Computed values

* bare m-ZrO2(-111) surface, surface Zr atom (bonded to 6 O, and to Br of the adsorbate; 1.3 Å below the adsorbate-free surface's top heavy atom; one of 3 alike) beside reacted SiBr4 (split into Br3Si (on O and Zr) and Br (on Zr)), coverage 0.75 per nm²: PBEsol ΔSCF on r²SCAN+rVV10 geometries (remark: its lab check passed, but had no case like this; its calibration, in a metal, may not carry over; other products may be lower; less sure for a transition metal in a compound) core-level Zr 3d5/2 binding energy (from the vacuum level of the adsorbate-free surface, calibrated to one measured line) 186.38 eV
* adsorbate-free Cu(111), Zr atom (bonded to 4 N, and to Cu of the surface) of intact adsorbed Zr(NEtMe)4, coverage 0.67 per nm²: PBEsol ΔSCF on r²SCAN+rVV10 geometries (remark: its lab check passed, but had no case like this; its calibration, in a metal, may not carry over; less sure for a transition metal in a compound) core-level Zr 3d5/2 binding energy (from the Fermi level, calibrated to one measured line) 180.21 eV
* amorphous InGaZnO4 with 6.9 OH per nm², Zr atom (in C7H12NOZr; bonded to O, N and 5 C, and to 2 O of the surface) of the adsorbed product of the step O-Zr(C5H5)(NMe2)2* + H2O → O-Zr(C5H5)(NMe2)(OH)* + HNMe2 (earlier: ZrCp(NMe2)3 binds at O-H and loses NMe2 as HNMe2), coverage 0.86 per nm²: r²SCAN ΔSCF on r²SCAN+rVV10 geometries (remark: its lab check passed, but had no case like this; one small patch, and a learned potential made the glass; the surface is metastable, as it has a lower form; its calibration, in a metal, may not carry over; the product may have lower forms; less sure for a transition metal in a compound) core-level Zr 3d5/2 binding energy (from the vacuum level of the adsorbate-free surface, calibrated to one measured line) 185.98 eV
* hydrogen-passivated Si(100)-2×1 surface with a single H on every dimer atom, Zr atom (in C9H17N2Zr; bonded to 2 N and 5 C, and to Si of the surface) of the adsorbed product of the step Si-H* + ZrCp(NMe2)3 → Si-Zr(C5H5)(NMe2)2* + HNMe2, coverage 0.85 per nm²: r²SCAN ΔSCF on r²SCAN+rVV10 geometries (remark: its lab check passed, but had no case like this; its calibration, in a metal, may not carry over; the product may have lower forms; less sure for a transition metal in a compound) core-level Zr 3d5/2 binding energy (from the vacuum level of the adsorbate-free surface, calibrated to one measured line) 185.25 eV
* fluorinated monoclinic HfO2(-111), with 18.3 F per nm², Zr atom (bonded to 3 N and 5 C, and to F of the surface) of intact adsorbed ZrCp(NMe2)3, coverage 0.76 per nm²: HSE06 ΔSCF on r²SCAN+rVV10 geometries (remark: its lab check passed, but had no case like this; the surface is metastable, as it has a lower form; partly dissociated, with a bond stretched by over 18%; its calibration, in a metal, may not carry over; a bond of the surface opens; less sure for a transition metal in a compound) core-level Zr 3d5/2 binding energy (from the vacuum level of the adsorbate-free surface, calibrated to one measured line) 187.44 eV
* adsorbate-free Ge(100) with buckled Ge-Ge dimers in a p(2×2) arrangement, Zr atom (bonded to 4 Cl, and to Ge of the surface) of intact adsorbed ZrCl4, coverage 0.78 per nm²: PBEsol ΔSCF on r²SCAN+rVV10 geometries (remark: its lab check passed, but had no case like this; its calibration, in a metal, may not carry over; less sure, as electrons probably drifted into a level that the hole pulls down; less sure for a transition metal in a compound) core-level Zr 3d5/2 binding energy (from the vacuum level of the adsorbate-free surface, calibrated to one measured line) 185.85 eV
* β-Si3N4(0001) slab terminated by 6.0 OH and 6.0 NH per square nanometer of surface, Zr atom (in C11H24N3Zr; bonded to 3 N and 5 C, and to O of the surface) of reacted ZrCp(NMe2)3 (turned into C11H24N3Zr (with H from the slab, on O)), coverage 0.67 per nm²: r²SCAN ΔSCF on r²SCAN+rVV10 geometries (remark: its lab check passed, but had no case like this; the surface is metastable, as it has a lower form; its calibration, in a metal, may not carry over; other products may be lower; less sure for a transition metal in a compound) core-level Zr 3d5/2 binding energy (from the vacuum level of the adsorbate-free surface, calibrated to one measured line) 186.08 eV